First-principles data

formula & system & theory & ZPE [eV] \\
\hline
gaseous Zr(CH2tBu)Cl3⁺ & doublet, rearranged, cation of: trichloro(neopentyl)zirconium & ωB97X-D3(BJ) & 4.136 \\